Formula, Symmetry, Functional, Ge-projected ⟨ω_ph⟩ [cm^-1], As-projected ⟨ω_ph⟩ [cm^-1]
GeAs, R3m, r2SCAN+rVV10, 190, 168